Simulation summary

Q: What does binary-encounter-Bethe (BEB) theory on G0W0 levels//ωB97X-D3(BJ) give for gaseous CH2OH (name: hydroxymethyl radical) (remark: not checked against measurements)?
A: The total ionisation cross section σ<sub>ion</sub> for 10 eV electrons is 0.168 Å², the total ionisation cross section σ<sub>ion</sub> for 12 eV electrons is 0.336 Å², the total ionisation cross section σ<sub>ion</sub> for 15 eV electrons is 0.669 Å², the total ionisation cross section σ<sub>ion</sub> for 20 eV electrons is 1.55 Å², the total ionisation cross section σ<sub>ion</sub> for 30 eV electrons is 3.06 Å² and the total ionisation cross section σ<sub>ion</sub> for 50 eV electrons is 4.44 Å².

Q: What does rev-vdW-DF2 give for solid Mn(C5H5)(C3F4)(CO)2 (C3F4 has SMILES FC(F)=C=C(F)F) (molecular crystal, space group P-1, 2 formula units per primitive cell) (remark: this method missed its lab check on differences between like compounds; this functional's sublimation energies depend on the pseudopotentials)?
A: The vibrationless sublimation energy Δ<sub>sub</sub>E at 0 K is 96.0 kJ/mol, the ΔH<sub>sub</sub>(298 K) is 90.6 kJ/mol, the energy required to separate the crystal into isolated molecules frozen at their crystal geometry is 99.9 kJ/mol and the energy change upon gas-phase geometry optimization of a molecule extracted from the crystal is -3.9 kJ/mol.

Q: What does a mean-field microkinetic model on r²SCAN+rVV10//rev-vdW-DF2 (worse than guessing on published processes) give for thermal Pt ALD on Pt(111) (Pt(acac)2 + O<sub>2</sub>) (doses: 10 Pa for 2 s then 100 Pa for 10 s, with 5 s purges, acac: acetylacetonate) (remark: this model missed its lab check; the model has no sink for the precursor's carbon, so any that stays limits growth; no growth of Pt, with solid C favoured; that may be false, as this functional puts deposition too far uphill)?
A: The net number of Pt atoms deposited per unit area per cycle at 100 °C is 0.00 atoms/nm².

Q: What does r²SCAN+rVV10 give for an anatase cell of 16 TiO<sub>2</sub> units with yttrium replacing 1 of the titanium atoms and 1 Li in the interstices (lowest arrangement found, stress-free, space group P1, the ideal anatase cell's axes a ≤ b) (remark: this method missed its lab check; the cell is polar, so this may be a frozen ferroelectric's response)?
A: The a-axis soft-mode frequency is 238 cm-1, the soft-mode frequency (E ∥ b) is 230 cm-1, the frequency of the c-polarised soft phonon is 326 cm-1, the relative contribution of the soft mode to the lattice dielectric constant along a is 0.57, the b-axis soft-mode contribution normalized to the b-axis ionic dielectric constant is 0.47 and the relative contribution of the soft mode to the lattice dielectric constant along c is 0.26.

Task: estimate the DD-RSH-CAM result for niobium substituting for tantalum (NbTa) in ferroelectric LiTaO<sub>3</sub> (remark: a further charge may be stable).
Answer: most positive stable charge 4 e and lowest stable charge state -2 e

Task: estimate the rev-vdW-DF2 result for *BHF → *BH + *F over Ir(100) (remark: this method missed its lab check).
Answer: E<sub>a</sub> from the adsorbed reactant 0.72 eV

Q: What does r²SCAN+rVV10 give for S adsorbed on clean Ag(111), coverage 10.4 nm⁻² (0.86 nm² cell) (remark: a rebuilt layer, which a real surface needn't reach)?
A: The initial mean Bader charge of surface Ag later bonded to 1 added S is 0.02 e, the average Bader charge on surface Ag atoms with 1 added S, after surface modification is 0.11 e, the pre-modification average Ag–Ag back-bond distance (bonds that remain unbroken) at surface Ag sites that bind 1 added S is 2.880 Å and the d<sub>bb</sub>(Ag–Ag), mean over intact back bonds, after modification, surface Ag bonded to 1 added S is 2.895 Å.

Q: What does HSE06 on r²SCAN geometries give for the nearest metal to an H on metal at an O vacancy holding one H (charge -1; with two electrons trapped on metals) in non-crystalline In–Ga–Zn oxide with [In]:[Ga]:[Zn] = 1:4:1 (remark: such values missed their lab check; a learned potential made the glass; some sites may ionize in a larger cell; some sites include a lasting rearrangement of the glass; most sites are probably less stable than at charge +1)?
A: The ⁶⁷Zn nuclear quadrupole coupling constant C_Q (mean absolute value, 6 sites with Zn in that position) is 21.8 MHz, the ⁶⁷Zn NMR quadrupolar coupling magnitude abs(C_Q), lowest of 6 Zn sites is 9.0 MHz, the largest absolute ⁶⁷Zn quadrupole coupling constant C_Q among 6 sites occupied by Zn is 36.7 MHz, the 1σ spread in the magnitude of C_Q(⁶⁷Zn) across 6 Zn sites is 11.3 MHz, the site-averaged ⁶⁷Zn quadrupolar coupling magnitude abs(C_Q) over 3 sites bonded to 3 O and 1 H is 20.8 MHz and the site-averaged ⁶⁷Zn quadrupolar coupling magnitude abs(C_Q) over 3 sites bonded to 4 O and 1 H is 22.7 MHz.

Q: What does HSE06 on r²SCAN geometries give for an O atom (bonded to 1 Ga and 2 Zn; 3.00 Å from the defect) at interstitial H (charge +1; as a hydroxyl; nearest metals Zn at 2.2 Å, Zn at 2.5 Å, Ga at 2.7 Å, Zn at 2.7 Å and Ga at 2.8 Å) in amorphous Ga-Zn oxide (Ga:Zn = 1:1) (remark: such values missed their lab check; a learned potential made the glass; includes a lasting rearrangement of the glass)?
A: The ¹⁷O quadrupolar coupling constant C_Q is 4.94 MHz.

Q: What does r²SCAN+rVV10 give for an M-phase (P21/c) ZrO<sub>2</sub> (001) film with 6 layers of metal ions and vacuum on both sides (2×1 cell, bare, doped with 1 Ca for Zr and 1 O vacancy per 54 Å² cell, dopants in the second cation layer) (remark: not checked against measurements; includes a move of the O vacancy to the surface)?
A: The average ECN of Ca is 6.4, the mean Ca bond distance is 2.353 Å, the average q<sub>Bader</sub>(Ca) is 1.58 e, the d<sub>min</sub>(Ca–V_O) is 4.11 Å and the average bond vector change in regions remote from the dopants is 0.01 Å.

Q: What does r2SCAN give for P on Ge's site next to Sb on Si's site in zinc-blende SiGe [F-43m] (an ordered alloy, charge 0, atom: Sb with 3 Ge at 2.61 to 2.62 Å and 1 P at 3.24 Å, part of the defect)?
A: The net Bader charge on Sb in the ground state is 0.04 e.

Task: estimate the PBEsol result for the band of the antisymmetric N-C stretch of CH3 bonded to N (mixed with the rock of CH3 bonded to N; one mode per cell) at the reacting site after the step SiMe3(NMe2) → SiMe3* + NMe2* on bare α-quartz SiO<sub>2</sub>(0001) with a siloxane-bridged termination (1.4 nm² cell) (remark: not checked against measurements; the product may have lower forms; rough, from few k-points).
Answer: absolute IR intensity A per cell (E ∥ surface, both directions summed) 91 km/mol